Calculated properties

formula	symmetry	theory	minimum Pd–Sb interatomic distance [Å]	minimum Pd–Zn interatomic distance [Å]	minimum Ca–Sb interatomic distance [Å]
Ca2Pd4ZnSb3	P-4m2	r2SCAN	2.58	2.60	3.37